Computed values

According to r2SCAN, F on O's site in amorphous InGaZnO4 (cooled at 270 K/ps) (at an O site originally bonded to Ga at 1.83 Å, Zn at 2.02 Å, In at 2.14 Å, In at 2.21 Å, Fermi level at the conduction band minimum, against ½F2 and ½O2) (remark: a learned potential made the glass; not checked against measurements; one site in one model) has a formation energy (charge +1) of -0.43 eV.
According to HSE06+rVV10 on r2SCAN+rVV10 geometries, single lead adatom on suspended monolayer HfS2 (1T polytype) without defects (remark: not checked against measurements; may not be converged; assumes that the spin changes freely) has a barrier to pass through the sheet from where it lands of 4.82 eV.
At the ωB97X-D3(BJ) level, the gas-phase reaction MoO2Br2 + Si(NH2)(OSiH3)3 → MoO2(NHSi(OSiH3)3)Br + HBr (second reactant: a molecular model of an amino group on oxide; surface modeled: silicon oxynitride) shows a reaction entropy at 298 K and 1 bar of -54.7 J/(mol K) and a zero-point contribution to the reaction enthalpy of -10.0 kJ/mol.
According to r2SCAN+rVV10, a 6-atom Pd cluster on the bare TiN(100) surface (lowest form found, unreacted with the surface) (remark: this method missed its lab check; a larger cell may hold a lower, longer shape; this method wrongly makes the bulk metal magnetic) has an energy per atom relative to the bulk metal of 0.86 eV.
According to r2SCAN, a Zn atom (bonded to 4 O; 2.52 Å from the defect) at interstitial H (charge -1; as a hydroxyl; nearest metals Zn at 2.4 Å, Zn at 2.5 Å, In at 2.6 Å, In at 2.6 Å and In at 2.8 Å) in amorphous indium zinc oxide with an atomic In:Zn ratio of 1:2 (remark: such values missed their lab check; a learned potential made the glass; it may ionize in a larger cell; metals trap two of the electrons, and in HSE06 such forms are almost never as stable as charge +1; includes a lasting rearrangement of the glass; the sign means little, as η is near 1) has a quadrupole coupling C_Q of ⁶⁷Zn of 13.0 MHz and a field-gradient asymmetry η of 0.96.
According to optB88-vdW//rev-vdW-DF2, the reaction Ru(PhEt)(chd)* → Ru(chd)* + PhEt* on Ru(0001) precovered with 1.3 PhEt per nm² (1.59 nm² cell, PhEt: ethylbenzene, chd: 1,3-cyclohexadiene) (remark: the same calculation in rev-vdW-DF2 missed its lab check on clean surfaces' barriers; the saddle is mainly another motion than the bond's breaking) has an activation barrier from the adsorbed reactant of 1.07 eV.
According to DD-r2SCAN, an O substitutional on P in 3C-gallium phosphide (in its lowest form at each charge) (remark: not checked against measurements) has a relaxation volume (charge -1, Fermi level at the valence band top) of -15.5 Å³, a relaxation volume (charge -1, Fermi level at the conduction band bottom) of -12.6 Å³, a slope of the formation energy with tensile biaxial strain in the (001) plane (charge -1, Fermi level at the valence band top, minimum over orientations) of 41 meV/%, a slope of the formation energy with tensile biaxial strain in the (001) plane (charge -1, Fermi level at the valence band top, maximum over orientations) of 220 meV/%, a slope of the formation energy with tensile strain under uniaxial stress along [110] (charge -1, Fermi level at the valence band top, minimum over orientations) of -27 meV/% and a slope of the formation energy with tensile strain under uniaxial stress along [110] (charge -1, Fermi level at the valence band top, maximum over orientations) of 115 meV/%.
At the LDA on r2SCAN geometries level, slip on (011) with slip vector [100] in molybdenum disilicide (space group I4/mmm, #139) (between atomic planes 0.98 Å apart) (remark: not checked against measurements) shows a unstable stacking fault energy (relaxed only along the normal) of 2091 mJ/m².